crystal & space group & system & theory & heat of formation [eV per atom] \\
\hline
triclinic Ag$_8$RuSb$_7$S$_8$ & P1 & - & r²SCAN+rVV10 & 0.0 \\
orthorhombic Sc$_3$SbTe$_2$ & Immm & - & r²SCAN+rVV10 & -1.3 \\
trigonal Fe$_3$Co$_6$NiGa$_2$ & P-3m1 & - & r²SCAN & -0.2 \\
Hf5Co2Te2 & Cmcm & - & r²SCAN+rVV10 & -0.5 \\
hexagonal Zr$_5$AlSb$_3$ & P6$_3$/mcm & - & r²SCAN & -0.8 \\
α-cobalt metavanadate & C2/m & - & r²SCAN & -2.2 \\
cubic Ce$_3$GaN & Pm-3m & - & r²SCAN & -0.9 \\
cubic BaPdSi & P2$_1$3 & - & r²SCAN & -0.8 \\
trigonal CaPdTeO$_6$ & P-31c & - & r²SCANh & -1.5 \\
orthorhombic V$_{36}$C$_{23}$P & Pmm2 & no spin & r²SCAN & -0.6 \\
tetragonal Li$_5$Sn$_2$Bi & I4/mmm & - & r²SCAN+rVV10 & -0.4 \\
RaLaAuS3 & Cmcm & - & r²SCAN+rVV10 & -1.9 \\